{"compound": "monoclinic BaScGa8", "space_group": "C2/m", "method": "DFT (PBEsol)", "remark": "doubtful", "near-Fermi-level density of states (DOS, window half-width ≈ 0.2 eV) [states/eV per atom]": 0.384}
{"compound": "BiSbSeTe2", "system": "Va_{Te}^{0} (next to 2 Bi and 1 Sb) in a sheet, 20-atom cell, from the pure elements", "method": "PET-OMat-S (machine-learned potential)", "E_f [eV]": 1.42}
{"compound": "BaTaSbO6", "space_group": "P312", "system": "(11-20) surface, 5.4 Å film", "method": "DFT (PBE)", "ionization potential [eV]": 6.33}
{"compound": "LuPdIn", "space_group": "P-62m", "system": "Sn substituting for In, 11.1% Sn", "method": "r2SCAN meta-GGA", "lattice parameter along the a axis [angstrom]": 7.676, "lattice parameter c [angstrom]": 3.660, "average of the 4 shortest interatomic distances from the doping site [angstrom]": 2.772, "ΔV/V (per-atom volumes) [%]": -0.215}
{"compound": "orthorhombic Ta5B6", "space_group": "Cmmm", "system": "N_{B} (site 3 of 3), 16.7% N", "method": "DFT-LDA", "near-Fermi-level density of states (DOS, window half-width ≈ 0.4 eV) [states/eV per atom]": 0.272}
{"compound": "trigonal ordered InP0.5Sb0.5", "space_group": "P3m1", "method": "optB88-vdW", "calculated band gap [eV]": 0.00}
{"compound": "orthorhombic ordered InP0.25As0.5Sb0.25", "space_group": "Pmm2", "system": "Va_{In}^{0} (next to 2 As and 2 P), 32-atom cell", "method": "PBE+D3(BJ)", "remark": "doubtful: the moment doesn't fit the electron count, so bands are partly filled on this k-mesh", "net μ_spin per cell [Bohr magnetons]": 0.733, "maximum site-projected spin moment [Bohr magnetons]": 0.027}
{"compound": "triclinic In2GaSe3", "space_group": "P1", "system": "free-standing 2D crystal, 1 layer", "method": "r²SCAN+D3(BJ)", "ionization potential [eV]": 6.17}
{"compound": "monoclinic MgMnS2(010) slab", "space_group": "Cm", "system": "3.6 Å film", "method": "SevenNet-0 (machine-learned potential)", "remark": "not the ground state", "specific surface energy [J/m2]": 0.27}
{"compound": "GeTiO3", "system": "Al substituting for Ge in a sheet, 1 in 6", "method": "DFT (PBE)", "remark": "doubtful: it includes the strain energy of another functional's geometry", "substitution energy [eV]": -2.13}
{"compound": "SnCSi", "space_group": "P3m1", "method": "r²SCAN+rVV10", "formation energy from the elements [eV atom⁻¹]": 0.45}
{"compound": "hexagonal FeCo5", "space_group": "P-6m2", "system": "Ni_{Co} (site 3 of 3), 20% Ni", "method": "rVV10", "near-Fermi-level density of states (DOS, window half-width ≈ 0.4 eV) [states/eV per atom]": 1.130, "spin polarisation of the electronic states near the Fermi level [%]": -51.25, "net μ_spin per cell [Bohr magnetons]": 9.443, "maximum site-projected spin moment [Bohr magnetons]": 2.353}